## Sc2AgAl3 (P-6m2)
r²SCAN results
nearest-neighbour Ag–Al distance: 2.60 Å
first-neighbor distance r(Al–Al): 2.60 Å
nearest-neighbour Sc–Ag distance: 3.04 Å

## CaNiIrGa2 (I-4m2)
r²SCAN results
nearest-neighbour Ir–Ga distance: 2.42 Å
nearest-neighbour Ni–Ga distance: 2.42 Å
nearest-neighbour Ca–Ga distance: 3.15 Å

## KGaGeO4 (P31c)
r²SCAN results
nearest-neighbour Ge–O distance: 1.73 Å
nearest-neighbour Ga–O distance: 1.82 Å
nearest-neighbour K–O distance: 2.93 Å

## MgIn4Sn3 (Immm)
r²SCAN results
nearest-neighbour Mg–Sn distance: 3.01 Å
nearest-neighbour Mg–In distance: 3.07 Å
first-neighbor distance r(In–In): 3.14 Å
nearest-neighbour In–Sn distance: 3.17 Å

## C32H24N2O2 (P-1)
r2SCAN+rVV10 results
nearest-neighbour C–H distance: 1.08 Å
nearest-neighbour C–O distance: 1.23 Å
first-neighbor distance r(C–C): 1.38 Å
nearest-neighbour C–N distance: 1.39 Å

## SrPtO3 (Pnma)
r²SCAN results
nearest-neighbour Pt–O distance: 2.04 Å
nearest-neighbour Sr–O distance: 2.40 Å

## Na4Ho3YSe8 (R-3m)
r2SCAN+rVV10 results
nearest-neighbour Ho–Se distance: 2.85 Å
nearest-neighbour Y–Se distance: 2.86 Å
nearest-neighbour Na–Se distance: 2.98 Å

## Ba2Hf3S8 (C2/m)
r2SCAN+rVV10 results
nearest-neighbour Hf–S distance: 2.49 Å
nearest-neighbour Ba–S distance: 3.06 Å

## Ag2As2O7 (C2/m)
r²SCAN results
nearest-neighbour As–O distance: 1.67 Å
nearest-neighbour Ag–O distance: 2.12 Å

## Na3NpSb2Se6 (C2/m)
r2SCAN+rVV10 results
nearest-neighbour Sb–Se distance: 2.89 Å
nearest-neighbour Np–Se distance: 2.93 Å
nearest-neighbour Na–Se distance: 2.96 Å

## HfIr2Cu (P4/mmm)
r²SCAN results
nearest-neighbour Hf–Ir distance: 2.73 Å
nearest-neighbour Ir–Cu distance: 2.73 Å

## SrCoHf2N4 (Cmcm)
r²SCAN results
nearest-neighbour Co–N distance: 1.92 Å
nearest-neighbour Hf–N distance: 2.12 Å
nearest-neighbour Sr–N distance: 2.55 Å

## Tl3Sc2VSe6 (C2/m)
r2SCAN+rVV10 results
nearest-neighbour V–Se distance: 2.59 Å
nearest-neighbour Sc–Se distance: 2.71 Å
nearest-neighbour Tl–Se distance: 3.21 Å

## Li2PbGeO4 (Pmn21)
r²SCAN results
nearest-neighbour Ge–O distance: 1.75 Å
nearest-neighbour Li–O distance: 1.94 Å
nearest-neighbour Pb–O distance: 2.38 Å

## U2TiSe6 (C2/m)
r2SCAN+rVV10 results
nearest-neighbour Ti–Se distance: 2.57 Å
nearest-neighbour U–Se distance: 2.75 Å

## BaMgBe2(BO3)2F2 (P-3c1)
r²SCAN results
nearest-neighbour B–O distance: 1.38 Å
nearest-neighbour Be–F distance: 1.62 Å
nearest-neighbour Mg–O distance: 2.11 Å
nearest-neighbour Ba–F distance: 2.70 Å

## C6H8ClNO2 (P-1)
r2SCAN+rVV10 results
nearest-neighbour H–O distance: 0.98 Å
nearest-neighbour H–N distance: 1.03 Å
nearest-neighbour C–H distance: 1.08 Å
nearest-neighbour C–N distance: 1.33 Å
nearest-neighbour C–O distance: 1.34 Å
nearest-neighbour H–Cl distance: 1.98 Å

## Pd4Si (Fdd2)
r²SCAN results
nearest-neighbour Pd–Si distance: 2.32 Å

## CuFeAlS4 (P4122)
r²SCAN results
nearest-neighbour Cu–S distance: 2.24 Å
nearest-neighbour Fe–S distance: 2.32 Å
nearest-neighbour Al–S distance: 2.39 Å

## Ni15GaGe4 (P4/mmm)
r²SCAN results
nearest-neighbour Ni–Ge distance: 2.48 Å
first-neighbor distance r(Ni–Ni): 2.49 Å
nearest-neighbour Ni–Ga distance: 2.50 Å

## Ag2BiSbTe4 (P2/m)
r2SCAN+rVV10 results
nearest-neighbour Ag–Te distance: 2.97 Å
nearest-neighbour Sb–Te distance: 3.09 Å
nearest-neighbour Bi–Te distance: 3.13 Å

## Ti3Ta2Al2 (R-3m)
r²SCAN results
nearest-neighbour Ti–Al distance: 2.72 Å
nearest-neighbour Ti–Ta distance: 2.78 Å

## La2Ir3PtAl4 (P-4m2)
r²SCAN results
nearest-neighbour Ir–Al distance: 2.49 Å
nearest-neighbour Pt–Al distance: 2.49 Å
nearest-neighbour La–Ir distance: 3.24 Å

## Cr2RhN (R3m)
r²SCAN results
nearest-neighbour Cr–N distance: 2.00 Å
nearest-neighbour Cr–Rh distance: 2.65 Å